## MnAgAl$_2$ [P4/mmm], (110) facet, 3.9 Å thick layer
HSE06 results
remark: doubtful
electronic DOS in a window of about ±0.2 eV centered on the Fermi energy: 0.361 states/eV per atom

## BaUTe$_4$ [C2/m]
r2SCAN results
remark: doubtful
cell volume per atom: 35.6 Å^3/atom

## SrZn$_3$ [C2/m], $\mathrm{Al_{Zn}}$ defect (site 3 of 3), 1 out of 27
GAM results
remark: doubtful: it includes the strain energy of another functional's geometry
substitutional energy: 0.16 eV

## PtCu2 [I41/amd], (110) surface, 7.8 Å film
PBEsol results
electronic DOS in a window of about ±0.2 eV centered on the Fermi energy: 0.635 states/eV per atom

## Hf$_6$FeNi [C2/m], $\mathrm{H_{i}}^{0}$ defect, 32-atom supercell
r2SCAN+rVV10 results
electronic DOS in a window of about ±0.4 eV centered on the Fermi energy: 0.927 states/eV per atom

## Tl$_2$PbZrS$_4$ [C2/c], $\mathrm{Zr_{Pb}}^{0}$ defect, 32-atom supercell
DD-r2SCANH results
remark: doubtful: the moment doesn't fit the electron count, so bands are partly filled on this k-mesh
theoretical largest energy gap near the Fermi level: 0.769 eV
theoretical electronic gap between occupied and empty levels: 0.000 eV
total spin magnetic moment of the cell: 1.5 μ_B
highest spin moment of any atom: 0.508 μ_B

## GaAl$_7$N$_8$ [Amm2], $\mathrm{V_{Al}}^{0}$ defect (site 3 of 5), 48-atom supercell
r2SCAN+D3(BJ)-ATM results
remark: doubtful: the moment doesn't fit the electron count, so bands are partly filled on this k-mesh
total spin magnetic moment of the cell: 0.883 μ_B
highest spin moment of any atom: 0.413 μ_B

## NiCo$_2$O$_4$ [I4$_1$/amd]
PBEsol results
electronic DOS in a window of about ±0.4 eV centered on the Fermi energy: 0.619 states/eV per atom
DOS spin polarization near E$_F$: -55.25 %
highest spin moment of any atom: 1.211 μ_B